Calculated properties

SnGeTi2O8 [Pmmm], +1.6% uniaxial strain along [001] by DFT (PBE) (remark: doubtful: it includes the strain energy of another functional's geometry) → strain energy Es -3.106 meV per atom
Sn3Si [P3m1], ε = -2.25% along [0001], all other strain components zero by GFN1-xTB (tight binding) → strain energy Es 4.521 meV per atom, uniaxial stress σ (positive in tension) -1.994 GPa
CsSnI2Br [P4/mmm], (001)-plane biaxial strain: +2.4% by DFT (r2SCAN) (remark: doubtful) → strain energy Es 6.606 meV per atom
Ru4Ge3Si [R3], (0001)-plane biaxial strain: -1.5% by DFT (r2SCAN) → strain energy Es 8.628 meV per atom, average in-plane stress (tensile positive) -6.543 GPa